DFT results

YIO4 in P2/c by DFT-HSE06 => mean atomic volume 13.2 A^3/atom
barium gallate in I4̄ by DFT-PBEsol => mean atomic volume 16.3 A^3/atom